First-principles data

At the r²SCAN+rVV10 level, the reaction O-H* + Hf(MeCp)2Me(OMe) → O-Hf(MeCp)2(OMe)* + CH4 (Hf(MeCp)2Me(OMe) = methoxo(methyl)bis(methylcyclopentadienyl)hafnium) at a full inhibitor layer of trimethoxy(propyl)silane (bound by Si(nPr)(OMe)3 + H* → SiC5H13O2* + CH4O; 2.8 per nm²), less one molecule per cell, on amorphous SiO2 with 4.1 OH per nm² (1.45 nm² cell) (remark: an unconfirmed saddle; one patch of a glass that a learned potential made; the slab has a lower form) shows a Bader charge of the reacting O atom at the transition state of -1.52 e, a Bader charge of the reacting H atom at the transition state of 0.42 e, a Bader charge of the reacting Hf atom at the transition state of 2.33 e and a Bader charge of the reacting C atom at the transition state of -0.47 e.
According to r²SCAN+rVV10, the reaction O-H* + MoO2Cl2 → O-MoO2Cl* + HCl at a full inhibitor layer of 3-hexyne (bound by hexyne + H* → C6H11*; 2.5 per nm²) on amorphous HfO2 with 6.7 OH per nm² (1.19 nm² cell) (remark: an unconfirmed saddle; one patch of a glass that a learned potential made) has a Bader charge of the reacting O atom at the transition state of -1.12 e, a Bader charge of the reacting H atom at the transition state of 0.51 e, a Bader charge of the reacting Mo atom at the transition state of 2.60 e and a Bader charge of the reacting Cl atom at the transition state of -0.57 e.
At the r²SCAN+rVV10 level, the reaction O-H* + O-MoF5* → (O)2MoF4* + HF (later ligand exchange; following O-H* + MoF6 → O-MoF5* + HF; the grafted Mo is bonded to one O of the surface) on hydroxyl-covered α-Al2O3(0001) surface bearing 15.3 bridging OH groups nm⁻² (surface supercell of 1.37 nm²) shows a Bader charge of the reacting O atom at the transition state of -1.30 e, a Bader charge of the reacting H atom at the transition state of 0.69 e, a Bader charge of the reacting Mo atom at the transition state of 3.04 e and a Bader charge of the reacting F atom at the transition state of -0.71 e.